Computed values

SrCuIn3 (I4mm, no. 107), (100) surface, film 4.5 angstroms in thickness
functional: r2SCAN+SOC
remark: doubtful: it includes the strain energy of another functional's geometry
surface energy γ: 0.79 J/m²

V8Ir (I4/mmm, no. 139), (110) surface, film 12.6 angstroms in thickness
functional: HSE06
vacuum work function: 4.97 eV